{"formula": "La3Ga5ZrO14", "sg": "P321", "xc": "HSE06", "cell volume per atom [Å³ per atom]": 13.4}
{"formula": "LiSrAlF6 (LiSAF)", "sg": "P-31c", "xc": "r2SCAN+rVV10", "formation energy [eV/atom]": -3.90}
{"formula": "Ag3AuGa20S32 (silver gold gallium sulfide)", "sg": "I-42m", "xc": "HSE06", "computed energy band gap [eV]": 2.20}
{"formula": "Nb5N6 (niobium nitride)", "sg": "P6_3/mcm", "case": "isolated Os impurity", "xc": "r2SCAN", "ΔH_sol(Os) [eV]": 1.96, "solution energy of Os at the solubility limit [eV]": 1.96, "volume change per Os solute atom [Å³]": -1.0}
{"formula": "GeAs2", "sg": "Pbam", "xc": "r2SCAN+D4", "modulus of elasticity in shear [GPa]": 17, "Young's modulus [GPa]": 43}
{"formula": "Nd2IrCu", "sg": "P21/m", "xc": "r2SCAN", "remark": "4f moments left out", "net magnetic moment μ [μB/atom]": 0.00}
{"formula": "HgCd2Se3 (mercury cadmium selenide)", "sg": "Cc", "xc": "r2SCAN", "formation energy [eV/atom]": -0.59}
{"formula": "chalcopyrite cadmium tin phosphide", "xc": "DD-r2SCANH with spin-orbit coupling", "computed energy band gap [eV]": 1.27, "measured": "band gap 1.17 eV (chalcopyrite)"}
{"formula": "Nd3CuGa3 intermetallic", "sg": "C2/m", "xc": "r2SCAN", "density ρ [g cm⁻³]": 7.03, "energy relative to competing phases [meV atom⁻¹]": 15, "DOS(EF) [per eV per atom]": 0.57}
{"formula": "Mn2Sn intermetallic", "sg": "C2/m", "xc": "r2SCAN", "computed energy band gap [eV]": 0.00}
{"formula": "Bi15V16AsO64", "sg": "I-4m2", "xc": "r2SCAN", "net magnetic moment μ [μB/atom]": 0.00}
{"formula": "Cu2CdGeTe2Se2", "sg": "Fmm2", "xc": "r2SCAN+rVV10", "formation energy [eV/atom]": -0.28}
{"formula": "CuSbS3", "sg": "R-3", "xc": "HSE06+D3", "net magnetic moment μ [μB/atom]": 0.00}
{"formula": "Co3Ni intermetallic", "sg": "P6_3/mmc", "case": "F_i defect", "xc": "r2SCAN", "F–host binding energy for a single guest atom [eV]": -0.91, "volume occupied by a single inserted F atom [Å³]": 15.8, "change in total magnetization of the cell upon insertion of one F atom [μB]": 2.13}
{"formula": "Sr3Zn4Ge4 (strontium zinc germanide)", "sg": "Immm", "xc": "r2SCAN", "modulus of elasticity in shear [GPa]": 42, "Young's modulus [GPa]": 101}
{"formula": "β-NbPd3", "sg": "Pmmn", "xc": "r2SCAN", "bulk modulus B0 [GPa]": 216}